## LiHgTa₂O₆ (space group No. 148)
r2SCAN+rVV10 results
D_calc: 7.60 g cm⁻³
energy relative to competing phases: 72 meV per atom
cohesive energy: 6.19 eV per atom

## ThPo2O6 (space group Immm)
r²SCAN results
D_calc: 9.92 g cm⁻³
energy relative to competing phases: 61 meV per atom
cohesive energy: 5.10 eV per atom

## Ba₄Pt₅Si₃ (space group No. 146)
GGA-PBE results
D_calc: 8.61 g cm⁻³
energy relative to competing phases: 55 meV per atom
cohesive energy: 4.94 eV per atom
D(E_F): 0.56 per eV per atom

## Ni₃Zn₅ (space group No. 65)
r²SCAN results
D_calc: 8.64 g cm⁻³
energy relative to competing phases: 27 meV per atom
cohesive energy: 2.86 eV per atom
D(E_F): 0.42 per eV per atom

## LiTl₂YCl₆ (space group No. 225)
r²SCAN results
D_calc: 4.41 g cm⁻³
energy relative to competing phases: 21 meV per atom
cohesive energy: 3.73 eV per atom
lab value: LiTl2YCl6 (phase not stated): density 4.58 g/cm³ (single crystal, 1% Ce-doped)

## BeAl₂S₄ (space group No. 82)
r²SCAN results
D_calc: 2.37 g cm⁻³
energy relative to competing phases: 8 meV per atom
cohesive energy: 4.50 eV per atom

## double perovskite Rb₂NaInF₆
r2SCAN+rVV10 results
D_calc: 4.43 g cm⁻³
energy relative to competing phases: -59 meV per atom
cohesive energy: 4.13 eV per atom

## Cs4CdC16 (space group P-3m1)
GGA-PBEsol results
D_calc: 3.00 g cm⁻³
D(E_F): 0.42 per eV per atom